{"formula": "Cu3Ag3O2 (copper silver oxide)", "sg": "P1, #1", "xc": "HSEsol", "remark": "doubtful: it includes the strain energy of another functional's geometry", "energy of mixing from Ag3O and Cu3O in the P-31m structure [meV/atom]": 22.03}
{"formula": "dihafnium silicide (Hf2Si)", "sg": "I4/mcm, #140", "case": "Sn at the Si position, site fraction 1/8", "xc": "DFT-PBEsol", "substitution energy [eV]": 1.60}
{"formula": "FeCo4Pd5", "sg": "Pmmm", "xc": "EAM (force field)", "volume [Å³/atom]": 13.2}
{"formula": "Ca-Pt-Au compound Ca2PtAu", "sg": "Amm2, #38", "case": "(0 1 0) facet, 3.9 Å thick film", "xc": "rev-vdW-DF2", "remark": "doubtful", "density of states within about 0.2 eV of the Fermi level [states/eV per atom]": 0.599}
{"formula": "Ta-Mo compound Ta4Mo", "sg": "I4/m, #87", "case": "(1 0 0) facet, 18.2 Å thick film", "xc": "LDA (VWN)", "density of states within about 0.2 eV of the Fermi level [states/eV per atom]": 1.024}
{"formula": "Ga4Al2P3Sb3", "sg": "Pm, #6", "xc": "PBE0", "calculated widest gap near the Fermi level [eV]": 1.133, "calculated gap between filled and empty levels [eV]": 1.133}
{"formula": "MnNiGe (manganese nickel germanide)", "sg": "Pnma, #62", "case": "(0 0 1) facet, 14.0 Å thick film", "xc": "DFT-PBEsol", "surface energy [J/m2]": 2.08}
{"formula": "ordered MoS0.5Se1.25Te0.25", "sg": "Pm, #6", "case": "neutral Se-on-S antisite defect (site 2 of 2), 24-atom supercell, referenced to the pure elements", "xc": "r2SCAN+D3(BJ)", "formation energy [eV]": 0.44}
{"formula": "Sr4BiTe3 (strontium bismuth telluride)", "sg": "Pm-3m, #221", "case": "neutral Bi-on-Sr antisite defect (next to 6 Te), 32-atom supercell, referenced to the pure elements", "xc": "DFT-PBEsol", "formation energy [eV]": 3.07}
{"formula": "Zr-Zn-Al compound Zr4Zn3Al", "sg": "P4/mmm, #123", "case": "neutral B interstitial, 32-atom supercell, referenced to the pure elements", "xc": "r2SCAN+SOC", "remark": "doubtful: it includes the strain energy of another functional's geometry", "formation energy [eV]": 0.05}
{"formula": "Ti-In-Bi compound Ti6InBi", "sg": "Amm2, #38", "case": "neutral Ti-on-In antisite defect, 32-atom supercell, referenced to the pure elements", "xc": "DFT-PBEsol", "formation energy [eV]": 0.88}
{"formula": "ordered In0.5Al0.5P", "sg": "Cm, #8", "xc": "evGW@r2SCAN", "calculated band gap [eV]": 2.06, "experiment": "In0.5Al0.5P (alloy, F-43m): smallest direct gap 2.61 eV (film, 6e+17 carriers per cm³, p-type cladding layer in laser structure, photoreflectance)"}
{"formula": "Nb2AuC (niobium gold carbide)", "sg": "R3m, #160", "case": "(11-20) facet, 6.2 Å thick film", "xc": "DFT-HSE06", "work function [eV]": 3.39}
{"formula": "In2Ga5As6Sb", "sg": "Imm2", "case": "neutral Ga-on-As antisite (site 4 of 6), 28-atom cell", "xc": "DFT-r2SCAN", "remark": "doubtful", "net spin moment of the cell [μB]": 0.422, "largest spin moment on one atom [μB]": 0.040}
{"formula": "metallic rhodium (Rh)", "sg": "Fm-3m, #225", "case": "substitutional Zr atom, site fraction 1/27", "xc": "vdW-DF-C09", "density of states within about 0.4 eV of the Fermi level [states/eV per atom]": 1.346}
{"formula": "La3CrAl3Ge2 (lanthanum chromium aluminum germanide)", "sg": "P-62m, #189", "xc": "DFT-r2SCAN", "volume [Å³/atom]": 22.8}
{"formula": "LaNiGa", "sg": "P63/mmc", "case": "(11-20) surface, 8.5 Å film", "xc": "DFT-HSE06", "work function [eV]": 3.56}
{"formula": "SnGeSeTe", "sg": "P3m1", "case": "neutral Ge-on-Te antisite (site 2 of 3), 48-atom cell", "xc": "DFT-r2SCAN", "mean outward shift of the defect site's first shell of neighbours [Å]": -0.329, "largest shift of a host atom [Å]": 0.347}
{"formula": "CdHg2Zn2Te5", "sg": "C2", "xc": "r2SCAN+D4", "mean electron effective mass [m_e]": 0.06}
{"formula": "ordered Mg0.25Hg0.25Zn0.5Se", "sg": "I-42m, #121", "case": "Cu at the Zn position, site fraction 1/8", "xc": "B3LYP", "remark": "doubtful", "net spin moment of the cell [μB]": 0.999, "largest spin moment on one atom [μB]": 0.250}
{"formula": "Y-Au-Al compound YAu6Al", "sg": "C2/m, #12", "xc": "SG4", "density of states within about 0.2 eV of the Fermi level [states/eV per atom]": 0.298}
{"formula": "ordered Ba2Mg0.5Zn0.5Bi2", "sg": "I222, #23", "xc": "DFT-HSE06", "density [g/cm³]": 6.322, "mean distance to the nearest neighbour [Å]": 3.121, "lattice constant a [Å]": 7.171, "lattice constant b [Å]": 7.436, "lattice constant c [Å]": 14.53, "mean distance from Mg to its 4 nearest neighbours [Å]": 2.927}
{"formula": "Zr2Ti4TaMoGe4", "sg": "I4mm", "xc": "PET-MAD-S 1.6 (machine-learned potential)", "volume [Å³/atom]": 16.9}
{"formula": "Co-Fe-Al-In compound Co6Fe3AlIn2", "sg": "Immm, #71", "xc": "r2SCAN+rVV10", "net magnetic moment [μB/atom]": 1.34}
{"formula": "CsLiSnCl6", "sg": "P312", "xc": "MACE-MPA-0+D3(BJ) (machine-learned potential)", "lowest optical phonon at the zone centre (negative if imaginary) [cm⁻¹]": 42.41}
{"formula": "Sr3Pt7Zn2", "sg": "C2/m", "case": "neutral Pt-on-Zn antisite, 48-atom cell, from the pure elements", "xc": "SOGGA", "remark": "doubtful: it includes the strain energy of another functional's geometry", "formation energy [eV]": 0.70}
{"formula": "RbIn5S8 (rubidium indium sulfide)", "sg": "C2/m, #12", "xc": "r2SCAN+rVV10", "calculated widest gap near the Fermi level [eV]": 1.899, "calculated gap between filled and empty levels [eV]": 1.899}
{"formula": "Y-Zr-Ni compound YZr2Ni9", "sg": "R-3m, #166", "xc": "N12", "calculated band gap [eV]": 0.00}
{"formula": "ordered PtS0.5SeTe0.5", "sg": "P21, #4", "case": "P at the Se position (next to 2 Pt and 1 Te), 6.25% P doping", "xc": "r2SCAN-L", "net spin moment of the cell [μB]": 1, "largest spin moment on one atom [μB]": 0.177}
{"formula": "ScInS2", "sg": "R-3m", "xc": "PET-OMAD-S (machine-learned potential)", "volume [Å³/atom]": 21.6}
{"formula": "Co-Fe compound CoFe", "sg": "P-6m2, #187", "xc": "DFT-PBEsol", "remark": "doubtful: it relaxed to a cell whose proportions differ from the given one's by over 8%", "density of states within about 0.4 eV of the Fermi level [states/eV per atom]": 1.851, "spin polarisation near the Fermi level [%]": 4.82, "largest spin moment on one atom [μB]": 0.140, "experiment": "CoFe (ordered CsCl type, Pm-3m): ordered moment 3.05 μB (for Fe, approximate)"}
{"formula": "Ti-Pd compound Ti3Pd", "sg": "Pm-3n, #223", "case": "Pt at the Pd position, site fraction 1/8", "xc": "DFT-PBEsol", "density of states within about 0.4 eV of the Fermi level [states/eV per atom]": 1.301}